Calculated properties

compound, case, method, remark, BE(Pt 4f7/2) relative to the Fermi edge with single-line experimental calibration [eV], Pt 4f7/2 chemical shift referenced to the substrate's own Pt 4f7/2 line [eV]
bare Pt(111), "surface Pt atom (bonded to 9 Pt, and to Ti of the adsorbate; 0.2 Å above the adsorbate-free surface's top heavy atom) beside the adsorbed product of the step Ti(NMe2)4 → Ti(NMe2)3* + NMe2*, coverage 0.94 per nm²", RPBE ΔSCF on r²SCAN+rVV10 geometries, "its lab check passed, but had no case like this; the program warned about the relaxation's electronic state; the product may have lower forms", 71.31, 0.25